Simulation summary

formula  space group  case  method  remark  result  experiment
PtS2  P-3m1  sheet, 1 layer  HSE03  -  IP 6.92 eV  -
bcc Nb  -  (001) face, 11.6 Å film  r2SCAN meta-GGA  doubtful: it includes the strain energy of another functional's geometry  surface energy γ 2.48 J/m²  Nb (Im-3m): mean surface energy = 2.21 J/m² (at melting point, in vacuum, zero creep)